r2SCAN predicts that CrMnLa2O6 (No. 12) has a maximum local magnetic moment of 3.17 μB, a spontaneous magnetization of 0.00 T and a magnetic energy difference ΔE = E_other − E_FM (lowest-energy other order) of -42 meV per magnetic atom. anisotropic Eliashberg theory in r²SCAN gives HgPd3 (No. 139) a Tc within anisotropic Migdal-Eliashberg theory at the r2SCAN level of 0.0 K. RPBE predicts that Hf2Si (No. 140) (compare: elements) has a volume V from the Hammer–Hansen–Nørskov functional (RPBE) of 19.15 Å3/atom and an E_form (GGA-RPBE) of -0.717 eV/atom. When Hf2Si (I4/mcm) is measured, the formation enthalpy is -190 kJ/mol (298 K). r²SCAN+rVV10 predicts that In2NaCl3 (No. 65) has a hole effective mass in the heaviest direction of 0.34 m_0, an energy separation between the highest and second-highest valence bands at the VBM k-point of 1.96 eV, a minimum CB to CB+1 separation ΔE_min around the CBM of 1.33 eV and a minimum VB1–VB2 splitting over states near the VBM of 1.86 eV. r2SCAN predicts that SnCd2K2Sb (No. 187) has a cell volume per atom of 35.2 Å3/atom. r²SCAN+rVV10, averaged at 300 K predicts that BeCN2 (No. 1) has an average effective mass of holes of 1.32 m_0. optB86b-vdW gives Al2MgAs2Se2S2 (No. 164) a cell volume per atom of 23.3 Å3/atom. Boltzmann equation in PET-MAD, on a structure that the potential relaxed and DFT didn't gives Zn2MgSe2S (No. 156) (temperature: 300) a MLIP-BTE ⟨κ_lat⟩ at 300 K of 13.03 W/m·K, a MLIP-BTE lattice thermal conductivity κ_L in the best-conducting direction at 300 K of 15.36 W/m·K, a lowest directional lattice thermal conductivity at 300 K from the Boltzmann transport equation with a machine-learning interatomic potential of 8.38 W/m·K, a max-to-min anisotropy ratio of the phonon thermal conductivity at 300 K from BTE calculations with a machine-learned force field of 1.83, an average isotopically pure lattice thermal conductivity at 300 K (BTE, machine-learning potential) of 13.72 W/m·K and a phonon ⟨Γ/ω⟩ at 300 K (MLIP, BTE) of 0.8 %. r2SCAN predicts that ThSi (No. 225) has a ΔE_f of -0.71 eV/atom. Measurements on ThSi (Pnma) find a formation enthalpy of -126 kJ/mol (298 K). HSE06 predicts that CuNaS (No. 194) has a calculated lowest direct bandgap of 1.59 eV. r2SCAN predicts that VTi3C4 (No. 221) has a 300 K resistivity of 8-nm-wide square nanowires calculated with the r²SCAN functional of 39.2 uOhm cm. r²SCAN+D4 gives AlO2CN (No. 59) a cell volume per atom of 12.4 Å3/atom.